{"formula": "RuCo₄Ni₃(110) surface", "sg": "Pmm2, #25", "case": "8.1 Å slab", "xc": "HSE06", "remark": "doubtful: it includes the strain energy of another functional's geometry", "surface energy [J m-2]": 1.72}
{"formula": "ZrSHBr", "sg": "R3m, #160", "xc": "vdW-DF3-opt1", "harmonic average of the effective mass of holes over crystal directions [m₀]": 1.026}